Computed values

1. aqueous cleavage of the Si-N bond of Si(OPO(OH)2)(OH)2-NHSiH3 (a cluster model of nitride in phosphoric acid) by HF with H3PO4, associative mechanism, 3 additional explicit waters, preformed etchant complex at 1 mol/L: ωB97M-V/SMD//B3LYP-D4 (remark: this method missed its lab check; the change with temperature is unreliable; ωB97M-V's Si-N barriers are far below those from measured etch rates) activation free energy at 80 °C (largest rise from the reactants or any earlier minimum, on or off the pathway) 63.9 kJ/mol, log10 of the reaction rate per bond in 1/s from the Eyring equation at 80 °C with the preassociated etchant complex at 1 M 3.4, activation free energy at 160 °C (largest rise from the reactants or any earlier minimum, on or off the pathway) 64.4 kJ/mol, log10 of the reaction rate per bond in 1/s from the Eyring equation at 160 °C with the preassociated etchant complex at 1 M 5.2
2. the aqueous oxidation of the Si-H bond of Si-H on the dimer of a nine-atom cage cut from Si(100) and capped with H (a cluster model of silicon) by ClO⁻, 3 further explicit waters, etchant at 1 mol/L, multistep oxidation: ωB97M-V/SMD//B3LYP-D4 (remark: this method missed its lab check; the change with temperature is unreliable; only the oxidant's O transfer was searched, and its Cl transfer may be much faster) Δ‡G at 80 °C (greatest increase from the reactants or any preceding local minimum) 100.1 kJ/mol, log10(k_Eyring/s⁻¹) per bond at 80 °C with 1 mol/L etchant -1.9
3. acid (H3O⁺) hydrolysis of the Zr–O bond of the Zr silicate cluster model ZrF3–OSi(OH)3 in water, 3 additional explicit water molecules, 1 M etchant, hydrolysis: ωB97M-V/SMD//B3LYP-D4 (remark: this method missed its lab check; the change with temperature is unreliable; B3LYP-D4 and ωB97M-V disagree, so the saddle may be misplaced; the metal has fewer neighbors than in many solids, so may react far more easily than its film; the metal may hold too few waters; ωB97M-V's barriers on metals are below measured ones; forms with a further bridge, which can be much lower, were left out) Δ‡G at 80 °C (greatest increase from the reactants or any preceding local minimum) 5.0 kJ/mol, log10(k_Eyring/s⁻¹) per bond at 80 °C with 1 mol/L etchant 12.1, Δ‡G at 160 °C (greatest increase from the reactants or any preceding local minimum) 5.5 kJ/mol, log10(k_Eyring/s⁻¹) per bond at 160 °C with 1 mol/L etchant 12.3
4. Ge–N hydrolysis step in wet etching of surface-oxidized germanium nitride by pure water (GeF3-NHGe(OH)3 cluster), neat H₂O, associative path, 3 added explicit H₂O: ωB97M-V/SMD//B3LYP-D4 (remark: this method missed its lab check; the change with temperature is unreliable) Δ‡G at 80 °C (greatest increase from the reactants or any preceding local minimum) 42.5 kJ/mol, log10 of the per-bond transition state theory rate in s⁻¹ at 80 °C in pure H2O 6.6, Δ‡G at 160 °C (greatest increase from the reactants or any preceding local minimum) 42.7 kJ/mol, log10 of the per-bond transition state theory rate in s⁻¹ at 160 °C in pure H2O 7.8